Simulation summary

HISS gives AuAg4Zn4 in I4/mmm a density of states within about 0.2 eV of the Fermi level of 0.241 states/eV per atom.
HSE06+D3(BJ) predicts that V3S5Se in P3m1 has a density of states within about 0.2 eV of the Fermi level of 0.025 states/eV per atom, a spin polarisation near the Fermi level of 98.84 % and a largest spin moment on one atom of 1.161 μB.